DFT results

We ran DFT (r2SCAN) on Sr2MgNpO6 (P2_1/c, no. 14) and found that its size of the spin moment per neptunium atom with spin-orbit interaction included is 0.94 Bohr magnetons.

We ran DFT (r2SCAN) on Ba2BiRuO6 (P6_3/mmc, no. 194) and found that its size of the spin moment per ruthenium atom with spin-orbit interaction included is 1.39 Bohr magnetons.

When MgAlCm3S7 (P63) is calculated with DFT (r2SCAN), the size of the spin moment μS per curium atom with spin-orbit interaction included is 6.55 Bohr magnetons.

We ran DFT (r2SCAN) on WCo2Rh (Cmcm) and found that its size of the spin moment per cobalt atom with spin-orbit interaction included is 1.32 Bohr magnetons.

We ran r2SCAN+U on MnRh2IrO8 (Cmmm, no. 65) and found that its size of the spin moment per manganese atom with spin-orbit interaction included is 2.62 Bohr magnetons, its size of the spin moment per rhodium atom with spin-orbit interaction included is 0.17 Bohr magnetons, its size of the spin moment per iridium atom with spin-orbit interaction included is 0.25 Bohr magnetons and its net spin magnetisation including spin-orbit coupling is 1.66 μB per formula unit.

When PuSb (P4/mmm, no. 123) is calculated with r2SCAN+rVV10, the size of the spin moment per plutonium atom with spin-orbit interaction included is 5.05 Bohr magnetons.

When Am2BrF4 (R-3m) is calculated with DFT (r2SCAN), the size of the spin moment per americium atom with spin-orbit interaction included is 5.72 Bohr magnetons and the net spin magnetisation including spin-orbit coupling is 12.70 μB per formula unit.

We ran r2SCAN+U on CrSbO4 (I4_1md, no. 109) and found that its size of the spin moment per chromium atom with spin-orbit interaction included is 2.41 Bohr magnetons.

When FePdAu (Cmcm, no. 63) is calculated with DFT (r2SCAN), the size of the spin moment per iron atom with spin-orbit interaction included is 3.29 Bohr magnetons, the size of the spin moment per palladium atom with spin-orbit interaction included is 0.22 Bohr magnetons and the net spin magnetisation including spin-orbit coupling is 3.40 μB per formula unit.

When UHTe2 (R3m, no. 160) is calculated with r2SCAN+rVV10, the size of the spin moment per uranium atom with spin-orbit interaction included is 1.15 Bohr magnetons.

We ran r2SCAN+rVV10 on PaNI (R-3m, no. 166) and found that its size of the spin moment per protactinium atom with spin-orbit interaction included is 0.41 Bohr magnetons.

We ran DFT (r2SCAN) on cubic Laves phase GdPt2 and found that its size of the spin moment per gadolinium atom with spin-orbit interaction included is 7.08 Bohr magnetons and its net spin magnetisation including spin-orbit coupling is 7.13 μB per formula unit.

When NpPu3S4 (Pm-3m, no. 221) is calculated with DFT (r2SCAN), the size of the spin moment per neptunium atom with spin-orbit interaction included is 3.56 Bohr magnetons, the size of the spin moment per plutonium atom with spin-orbit interaction included is 4.82 Bohr magnetons and the net spin magnetisation including spin-orbit coupling is 20.39 μB per formula unit.

When RaMn(SO4)2 (C2/m, no. 12) is calculated with r2SCAN+U, the size of the spin moment per manganese atom with spin-orbit interaction included is 4.25 Bohr magnetons.

When BaNiReO6 (C2, no. 5) is calculated with r2SCAN+U, the size of the spin moment per nickel atom with spin-orbit interaction included is 0.99 Bohr magnetons and the net spin magnetisation including spin-orbit coupling is 1.00 μB per formula unit.

When CsIn2PuI6 (P1, no. 1) is calculated with r2SCAN+U, the size of the spin moment per plutonium atom with spin-orbit interaction included is 4.77 Bohr magnetons and the net spin magnetisation including spin-orbit coupling is 4.87 μB per formula unit.